Simulation summary

[BEEF-vdW on rev-vdW-DF2 geometries] wurtzite ZnO, clean (10-10) surface, ordered monolayer of the carboxylic acid C13H26O2 (R-COOH → RCOO* + H*, R = dodecyl, H* on a surface anion) (remark: not checked against measurements; a small difference, which magnifies errors): ΔE per added molecule (2.98 → 3.98 molecules/nm², ΔE < 0 favorable) = -1.9 eV, ΔE per added molecule (3.98 → 4.47 molecules/nm², ΔE < 0 favorable) = -1.7 eV
[optB86b-vdW on r2SCAN geometries] RhAl (rhodium aluminide) in Pm-3m, vacancy-mediated migration of osmium, starting from Os on Al's site and a vacancy of Al, whose lowest pair has Os moved to Rh's site, rich limits set by the pure elements or spontaneous vacancies, ignoring other compounds (remark: the same calculation in r2SCAN missed its lab check; an upper bound; diffusion in real samples may be far faster): Rh-rich activation energy for diffusion via equilibrium vacancies = 1.75 eV, Al-rich activation energy for diffusion via equilibrium vacancies = 3.49 eV
[ωB97M-V//ωB97X-D3(BJ)] gas-phase dissociative ionization e⁻ + Cu(nacnac)(CNMe) → Cu(CNMe)⁺ + nacnac + 2 e⁻, CNMe: methyl isocyanide, nacnac: N,N'-dimethyl-2,4-pentanediiminato (remark: not checked against measurements): reaction threshold energy from thermochemistry at 0 K = 9.55 eV
[rev-vdW-DF2] AlH3 adsorbed on Al-terminated D023-ZrAl3(110): change in zero-point vibrational energy (ZPVE) upon adsorption = 0.08 eV, net Bader charge of the adsorbate = -1.09 e, ΔΦ (after minus before adsorption) at one adsorbate per 1.47 nm² = 0.21 eV, largest harmonic frequency of the adsorbed species = 1836 cm^-1
[LAK on r2SCAN+rVV10 geometries] N-doped 2H-MoTe2 (P63/mmc) with 1.56% of Te sites substituted (4.1×10²⁰ cm⁻³), bulk layered crystal, periodic array of neutral dopants, at the undoped r2SCAN+rVV10 lattice, no spin-orbit coupling (remark: not checked against measurements): total magnetic moment per dopant = 0.98 μ_B, site-projected magnetic moment of N = 0.13 μ_B, moment carried by the atoms neighbouring nitrogen = -0.14 μ_B
[PBEsol on HSE06 geometries] monoclinic zirconium oxide, chlorine at the oxygen position neighboring yttrium at the zirconium position, charge +1, spin 1/2, on the O site with 3 Zr at a mean 2.09 Å, about C1 symmetry, nucleus: Y with 6 O at 2.17 to 2.36 Å and 1 Cl at 2.74 Å, part of the defect, 3.76 Å from the atom with the most spin (remark: this charge is never the stable one; the isotropic part lacks core polarization): ⁸⁹Y isotropic hyperfine coupling constant = 0.33 MHz, ⁸⁹Y dipolar hyperfine coupling constant T (A∥ = A_iso + 2T) = -0.07 MHz
[r2SCAN-D4/SMD//B3LYP-D4 with no outer waters] the aqueous conversion of [MoO(HPO4)(H2O)4] (distorted octahedral, singlet, ligand bound by 1 phosphoryl O, protonated at phosphoryl O) to [Mo(H2PO4)(OH)3(H2O)2] (octahedral, triplet, ligand bound by 1 phosphoryl O, protonated at phosphoryl O ×2), balanced by liquid water; ligand, in any protonation state: phosphate (remark: not checked against measurements): standard Gibbs free energy change at 25 °C = -40.7 kJ/mol
[RPBE on rescaled rev-vdW-DF2 geometries] H in place of one Si atom in the top plane of the Si-terminated IrSi(011) surface, axes b < a < c, H sits at the side of the vacancy, whose formation is included (remark: the same calculation in rev-vdW-DF2 missed its lab check on pure metals; reference state: a whole plane shifted sideways, so it may depend on the slab's size): segregation energy relative to the equivalent site 4.5 Å below the surface (negative if this site is favored) = -1.11 eV